Calculations on the CH3C(CH3)N adsorbate on Mo(111) with RPBE//rev-vdW-DF2 (remark: the same calculation in rev-vdW-DF2 missed its lab check) yield a formation energy (against CH4(g), NH3(g) and H2(g)) of 2.75 eV.